First-principles data

heavily lead-doped In2O3 (Ia-3) with 6.25% indium-site substitution (1.9×10²¹ cm⁻³) (periodic neutral doping, 6 O neighbour shell, cell fixed at the r2SCAN lattice of the undoped host, site symmetry 2) was studied in r2SCAN (remark: not checked against measurements; another form is close in energy, and other methods may prefer it), where its mean bond distance between the lead atom and its first neighbours equals 2.262 angstrom, its smallest first-neighbour distance around lead equals 2.200 angstrom, its largest distance from Pb to a nearest neighbor equals 2.308 angstrom, its Pb off-center displacement equals 0.02 angstrom, its mean undoped-host bond length at the substitution site equals 2.189 angstrom and its average linear lattice strain if the cell were allowed to relax equals 0.512 %.

Within HISS, an aluminum-site vacancy (VAl) in rhombohedral perovskite lanthanum aluminate (net spin moment: 1 μB for charge -2, 0 μB for charge -3) (remark: one charge is never the lowest (negative U); such values missed their lab check) is found to have an energy of the effective phonon mode at charge -2, 1D configuration coordinate for the -2/-3 transition of 26 meV, a relaxation energy in charge state -3, from the equilibrium geometry of charge state -2 of 1.62 eV, a Huang–Rhys factor in charge state -3, starting from the geometry of charge state -2 of 49, an energy of the effective phonon mode at charge -3, 1D configuration coordinate for the -2/-3 transition of 29 meV and an emission bandwidth at 0 K for electron capture by a center of charge -2 of 0.60 eV.

CH3OH* → CH3O* + H* on Rh(211) already carrying 2.8 × 10¹⁴ CH2CHCH2/cm² (A = 1.07 nm²) was studied in optB88-vdW//rev-vdW-DF2 (remark: the same calculation in rev-vdW-DF2 missed its lab check on clean surfaces' barriers), where its reaction barrier measured from the adsorbed reactant equals 0.74 eV, its reverse barrier referenced to the products adsorbed separately equals 0.97 eV and its ETS(covered) − ETS(clean), both relative to the gas phase equals 0.32 eV.

Within r2SCAN, magnesium fluoride (space group P42/mnm, #136) (rutile-type, (001)[010] shear, all other stress components relaxed) is found to have a strain normal to the shear plane at 21% shear strain of -0.8 %, a strain normal to the shear plane at 24.5% shear strain of -1.1 %, a strain normal to the shear plane at 28% shear strain of -1.4 %, a strain normal to the shear plane at 31.5% shear strain of -1.9 %, a strain normal to the shear plane at 33.2% shear strain of -2.4 % and a strain normal to the shear plane at 35% shear strain of -3.1 %.

Within RPBE//rev-vdW-DF2, CH3O adsorbed on the Ir(111) surface with 1.9 preadsorbed Cp ligands per nm² (A = 1.61 nm²) (remark: the same calculation in rev-vdW-DF2 missed its lab check on clean surfaces; the layer has a lower arrangement that the search missed; the clean surface's cell may differ in width) is found to have an adsorption energy penalty vs. the clean surface (positive = weaker binding) of 0.04 eV.

Within HSE06, V_O near the amorphous-Al2O3/ZnO(11-20) interface (distance from interface 2 into ZnO = 3.9 Å, 4 bonds to Zn) (remark: one site in one model; a metastable level; this method missed its lab check) is found to have an Et − Ev (+2/+1), ZnO of 1.93 eV, an Ec − E(+2/+1), ZnO of 0.59 eV, an Et − Ev (+2/+1), a-Al2O3 of 2.51 eV, a trap level (+2/+1) below EC of a-Al2O3 of 2.93 eV, an Et − Ev (+1/0), ZnO of 1.43 eV and an Ec − E(+1/0), ZnO of 1.10 eV.

The vacancy-silicon pair (VN–SiAl) in wurtzite aluminum nitride (space group P63mc, #186) (charge +1, spin 1/2, about Cs symmetry, nucleus: Al with 4 N at 1.88 to 1.90 Å, 6.3 Å from the atom with the most spin, mean of 2 alike) was studied in r²SCAN on HSE06 geometries (remark: the isotropic part lacks core polarization), where its ²⁷Al Fermi contact coupling A_iso equals 13.1 MHz and its ²⁷Al anisotropic hyperfine constant b (A∥ = a + 2b) equals 1.32 MHz.

One impact of a neutral 50 eV Ar atom on clean Si(100) surface with the p(2×2) buckled-dimer reconstruction (tilted 30° from normal incidence, impact parameter 0.69 Å relative to the outermost Si and 1.27 Å relative to Si 1.4 Å under the top, 0 K, depth referenced to the highest host atom (negative above)) was studied in r²SCAN molecular dynamics (remark: one trajectory, not a mean), where its projectile KE after 24.8 fs equals 14.77 eV, its projectile KE after 32.3 fs equals 13.36 eV, its projectile KE after 94.3 fs equals 1.33 eV, its projectile KE after 229.3 fs equals 1.33 eV, its projectile KE after 376.3 fs equals 0.75 eV and its projectile KE after 520.3 fs equals 1.06 eV.

Cleavage on the (011) plane of PtSi (space group Pnma) (MnP-type structure, axes b < a < c, cut between atomic planes 1.03 Å apart, with Si outermost on both sides) was studied in PBEsol on rescaled r²SCAN geometries (remark: not checked against measurements; in r2SCAN the structure is unstable, or nearly so, even before it's strained), where its relaxed cleavage energy (sum over both faces, 1×1 cell) equals 2.70 J/m2, its rigid decohesion energy (sum over both surfaces, no relaxation) equals 3.06 J/m2 and its rigid-block cohesive strength estimated at the separation of maximum traction in r2SCAN equals 24.2 GPa.

CH3CHCH2 adsorbed on η2-CuAl(001) terminated by Al and Cu (axes b < c < a) was studied in r²SCAN+rVV10//rev-vdW-DF2 (remark: the same calculation in rev-vdW-DF2 missed its lab check on binding energies), where its ΔG_ads (harmonic approximation, 200 °C, 10 Pa) equals 0.06 eV, its ΔG_ads (harmonic approximation, 300 °C, 10 Pa) equals 0.33 eV and its ΔG_ads (harmonic approximation, 400 °C, 10 Pa) equals 0.60 eV.

outward hopping of F at the Si termination of NiSi2(111) (F overlayer of areal density 5.9 nm⁻² (3 atoms per cell), most weakly held atom rising from its optimal site 2.58 to 5.16 Å beneath the surface to its optimal site no more than 2.58 Å beneath it, remainder left adsorbed) was studied in BEEF-vdW + harmonic transition-state theory on rescaled rev-vdW-DF2 geometries and vibrations (remark: not checked against measurements; a whole plane shifted sideways, so it may depend on the slab's size), where its lg(k/s⁻¹) at 200 °C equals 4.6, its lg(k/s⁻¹) at 300 °C equals 6.0 and its lg(k/s⁻¹) at 400 °C equals 6.9.

The reaction Se-Se + HBr → Se-Br + H-Se of one molecule with one Se-Se bond in GeSe2 with an amorphous structure (at one 2.41 Å bond picked for a low transition state, with the attacked Se bonded to 1 Ge and 1 Se, and the leaving Se to 1 Ge and 1 Se at an angle of 86° to the bond, at the transition state) was studied in r²SCAN+rVV10 (remark: a learned potential made the glass), where its magnitude of the imaginary frequency with all other glass atoms fixed equals 58 cm⁻¹, its distance d between the Se at the site of attack and the leaving Se equals 3.61 angstrom, its distance of the molecule's bromine atom from the attacked selenium atom equals 2.83 angstrom, its distance of the transferred hydrogen atom from the molecule's bromine atom equals 2.36 angstrom and its r(leaving Se···transferred H) equals 1.48 angstrom.

Ga-doped Si3Ge (P-4m2, 0.694% of Si sites substituted, 2.5×10²⁰ cm⁻³) (ordered alloy, periodic neutral dopants, site beside 2 Si and 2 Ge, undoped r2SCAN lattice, site symmetry mm2, no SOC) was studied in TASK on r²SCAN geometries (remark: not checked against measurements; another form is close in energy, and other methods may prefer it), where its energy of the electron valley a fraction 0.33 from Γ toward Z, referenced to the CBM, undoped host equals 0.254 eV and its Δ energy of the conduction valley 0.33 of the way from Γ to Z above the CBM, doped vs. undoped equals -0.004 eV.

The reaction Sn(C2H5)2* + F* + C2H6(g) → Sn(C2H5)3* + HF(g) at a top Sn atom (originally bonded to 6 F) on (001) SnF4 surface (cell area 1.65 nm²) was studied in rev-vdW-DF2//r²SCAN+rVV10 (remark: not checked against measurements; a state may be metastable), where its reaction energy of the ligand's uptake equals 1.36 eV.

Within harmonic transition-state theory on RPBE//rev-vdW-DF2, the reaction Sc(Me-amd)Cp2* → Sc(cyclo[CCHCHCHCH])(Me-amd)(Cp)* + H* on Al/Sc-terminated Al3Sc(111) precovered with 2.0 (Cp) per nm² (2.03 nm² cell, Me-amd: N,N'-dimethylacetamidinate) (remark: may be too fast, as any rise to the separated fragments isn't counted; the reactant is unbound in this method, so this means little) is found to have a log10 of the forward rate constant in s⁻¹ at 200 °C of -4.2, a log10 of the forward rate constant in s⁻¹ at 300 °C of -1.3 and a log10 of the forward rate constant in s⁻¹ at 400 °C of 0.7.

A (101) slab of vanadium trialuminide (space group I4/mmm, #139) (D022 structure, 17.0 Å slab, with a stepped cut in a cell of 4.89 × 7.21 Å at 74°) was studied in r2SCAN (remark: r2SCAN probably overstates the clean faces' magnetism), where its electron work function equals 4.16 eV.

Within PBEsol ΔSCF on r²SCAN+rVV10 geometries, a Cl atom (bonded to W, and to Co and Si of the surface) of intact adsorbed WOCl4 on pristine CoSi2(111) terminated by a complete Si–Co–Si triple layer (0.91 nm⁻² coverage) (remark: its lab check passed, but had no case like this; partly dissociated, with a bond stretched by over 18%; at best metastable, as a reacted form is lower) is found to have a Cl 2p3/2 core-level binding energy (CLBE, Fermi-level reference, aligned to one measured peak) of 198.60 eV.

A random distribution of Ti on the Cu sublattice of copper (space group Fm-3m, #225) (concentration of 12.0 per 100 host sites) was studied in r²SCAN on PBEsol geometries, where its approximate Cu share of the projected DOS at the Fermi level equals 57 % and its approximate Ti share of the projected DOS at the Fermi level equals 43 %.

Within harmonic transition-state theory on RPBE//rev-vdW-DF2, the elementary step SiH2I2* → SiH2I* + I* at the Si/Ti-terminated (0001) surface of Ti5Si3 (remark: the program warned about an electronic state; it probably has a faster way to split) is found to have a lg(k_rev/s⁻¹) at 300 °C, site-normalised, unit coverages of -3.5 and a log10 of the reactive sticking coefficient at 300 °C of 0.0.

the reactant complex of the gas-phase protolysis Ga(CH3)3 + CH3CH2OH → Ga(CH3CH2O)(CH3)2 + CH4 (singlet) was studied in ωB97M-V//ωB97X-D3(BJ) (remark: not checked against measurements), where its enthalpy change from the free reactants at 298 K equals -54.1 kJ mol⁻¹.

Within r2SCAN, an In atom (bonded to 5 O; 3.70 Å from the defect) at interstitial H (charge +1; as a hydroxyl; nearest metals In at 2.5 Å, In at 2.6 Å, In at 2.6 Å, In at 3.0 Å and In at 3.4 Å) in glassy In2O3 (remark: not checked against measurements; a learned potential made the glass; without the cell's charged background, about 0.2 eV higher per unit of positive charge; with the core hole its sign may differ) is found to have an initial-state chemical shift of the In 1s binding energy from its mean in the defect-free film of 0.41 eV and an In 1s binding energy shift in the initial-state approximation, relative to the same atom without the defect of 0.06 eV.

Within r²SCAN+rVV10, a Pca2_1 Hf0.5Zr0.5O2 (011) slab in vacuum (8 cation layers) (polar c axis, alternating Hf/Zr planes, F⁻ and H⁺ added to the positive and negative faces respectively, 1 of each per 37 Å² surface cell) (remark: not checked against measurements; the bare film is only metastable; sensitive to the arrangement of H) is found to have an ionization potential change ΔI compared with the bare slab (bulk valence band top to vacuum level, both faces averaged) of 1.13 eV.

The reaction Se-Se + H2 → Se-H + H-Se of one molecule with one Se-Se bond in As2Se3 with an amorphous structure (one 2.36 Å bond taken as representative, with the attacked Se bonded to 1 Se and 1 As and the leaving Se bonded to 1 Se and 1 As at an angle of 108° to the bond) was studied in r²SCAN+rVV10 (remark: this method missed its lab check on reaction energies; a learned potential made the glass), where its ΔG of reaction at 25 °C, 1 bar per gas equals 0.55 eV, its ΔG of reaction at 400 °C, 1 bar per gas equals 0.98 eV and its ΔG of reaction at 900 °C, 1 bar per gas equals 1.54 eV.

The vacancy-scandium pair (VN–ScGa) in wurtzite gallium nitride (space group P63mc, #186) (charge -1, spin 1, about Cs symmetry, nucleus: N with 4 Ga at 1.94 to 2.00 Å, 3.14 Å from the atom with the most spin) was studied in r²SCAN on HSE06 geometries (remark: the ground state is unsure), where its ¹⁴N nuclear quadrupole coupling constant equals 0.36 MHz and its spin density integrated over the atom's Voronoi cell equals 0.088 electrons.

Within PBEsol on r²SCAN geometries, Ag migration by the vacancy mechanism in Ru2Al3 (space group I4/mmm) (on Al's site, paired with a vacancy of Al, rich limits set by the pure elements or spontaneous vacancies, ignoring other compounds) (remark: the same calculation in r2SCAN missed its lab check; an upper bound; diffusion in real samples may be far faster) is found to have an activation energy of diffusion with equilibrium vacancies, Ru-rich of 2.86 eV and an activation energy of diffusion with equilibrium vacancies, Al-rich of 3.98 eV.

Within harmonic transition-state theory on rev-vdW-DF2, N,N'-dimethylacetamidinate detachment from adsorbed Al(Me-amd)I2 on aluminum-terminated NiAl(100), leaving AlI2* and Me-amd* (Me-amd: N,N'-dimethylacetamidinate) (remark: this method missed its lab check on barriers; a bond is so stretched that an adsorbate may be little more than its pieces; the surface itself rearranges; only an estimate, as no saddle converged; further bonds break past the saddle) is found to have a log10 of the forward rate constant in s⁻¹ at 200 °C of 1.2, a log10 of the forward rate constant in s⁻¹ at 300 °C of 3.1 and a log10 of the forward rate constant in s⁻¹ at 400 °C of 4.4.

an added sulfur atom in amorphous MoN (one cell, peak of the easiest percolating path (highest saddle), atoms nearby N 1.91 Å, Mo 2.31, 2.33, 2.33, 2.61, 2.90 Å, bare DFT energy without ZPE) was studied in PBEsol on rescaled r²SCAN geometries (remark: not checked against measurements; for H in metallic glasses such barriers are mostly above the measured ones; a learned potential made the glass), where its per-atom permeation barrier with respect to gaseous triplet S2 equals 1.89 eV.

the Mo(110)/w-Al0.67Sc0.33N(0001)/Mo(110) capacitor in short circuit (8 cation planes thick, ordered alloy with zigzag chains of the rarer cation, bcc Mo strained to fit the film, abrupt single-domain model, with Hf in place of all the outermost cations at its top interface, polarized away from the top interface, planes counted from the interface that the polarization points away from) was studied in r²SCAN+rVV10 (remark: not checked against measurements), where its mean net Bader charge on the cations of cation layer 1 equals 1.81 e, its mean net Bader charge on the cations of cation layer 2 equals 2.22 e, its mean net Bader charge on the cations of cation layer 3 equals 2.23 e, its mean net Bader charge on the cations of cation layer 4 equals 2.23 e, its mean net Bader charge on the cations of cation layer 5 equals 2.23 e and its mean net Bader charge on the cations of cation layer 6 equals 2.23 e.

the reaction of NiCl2(g) with 1/4 Si2H6(g) to give Ni(s), 1/2 SiCl4(g) and 3/4 H2(g) was studied in optB88-vdW//rev-vdW-DF2 (remark: this method missed its lab check, putting depositions too far uphill), where its reaction energy from total electronic energies equals -2.93 eV, its reaction free energy at 200 °C with each gas at 1 bar equals -2.64 eV, its reaction free energy at 300 °C with each gas at 1 bar equals -2.58 eV and its reaction free energy at 400 °C with each gas at 1 bar equals -2.52 eV.

Within RPBE on r²SCAN geometries, vacancy-assisted zirconium migration in titanium diboride (space group P6/mmm, #191) (occupying the Ti lattice site, associated with a missing Ti atom) (remark: not checked against measurements; activation energies built on it missed their lab check) is found to have an activation energy for migration within the (001) plane of 6.14 eV, an Em (3D), upper bound of 10.49 eV and an energy of the highest solute–vacancy exchange transition state above the lowest-energy solute–vacancy pair of 6.14 eV.

the reaction Al(N(CH3)2)(iPr-amd)* → Al(iPr-amd)* + N(CH3)2* on Al-terminated Ni2Al3(10-11) (iPr-amd: N,N'-diisopropylacetamidinate) was studied in harmonic transition-state theory on r²SCAN+rVV10//rev-vdW-DF2 (remark: the same calculation in rev-vdW-DF2 missed its lab check on barriers), where its log10 of the forward rate constant in s⁻¹ at 200 °C equals 3.6, its log10 of the forward rate constant in s⁻¹ at 300 °C equals 5.2, its log10 of the forward rate constant in s⁻¹ at 400 °C equals 6.3 and its lg(k_rev/s⁻¹) at 300 °C, site-normalised, unit coverages equals 5.6.

Within PBE0-D3(BJ)/SMD//B3LYP-D4, the aqueous oxidation of the Si-Si bond of SiH(OH)-SiH2 in the ring SiH(OH)(SiH2)5 (a cluster model of amorphous silicon) by peracetic acid (stepwise oxidative pathway, 1 M etchant, 3 added explicit waters) (remark: this method missed its lab check; in ωB97M-V/SMD it lies below a neighboring minimum, so is no barrier from that side) is found to have a G_rel of the 1st TS (Si–O formation with 2-fold H transfer, 25 °C, separated reactants as reference) of 62.8 kJ mol⁻¹.